Computed values

PdNi₂S₄ [I4₁/amd, no. 141], neutral Ni antisite on the Pd site (Ni_{Pd}), 28-atom cell | PBEsol+DMFT | maximum long-time d-shell magnetic moment in the paramagnetic phase 0.132 μB | largest unscreened (instantaneous) d-shell local moment 1.124 μB
D022 NbAl₃, substitutional Cd impurity at the Nb site (Cd_{Nb}), 20% Cd | PBEsol+DMFT | maximum long-time d-shell magnetic moment in the paramagnetic phase 0.047 μB | largest unscreened (instantaneous) d-shell local moment 1.733 μB
ScTiMn4 [F-43m] | PBEsol+DMFT | maximum long-time d-shell magnetic moment in the paramagnetic phase 0.788 μB | largest unscreened (instantaneous) d-shell local moment 2.215 μB
Rb2LiCrBr6 [P-3m1], (10-10) surface, 12.6 Å film | PBEsol+DMFT | maximum long-time d-shell magnetic moment in the paramagnetic phase 3.159 μB | largest unscreened (instantaneous) d-shell local moment 3.329 μB